HSE06 run on Mg₂Zn₂STe₃ [Cm] finished: calculated smallest direct gap = 2.041 eV
DD-r²SCANH run on HZO [I4̄m2] finished: calculated smallest direct gap = 6.946 eV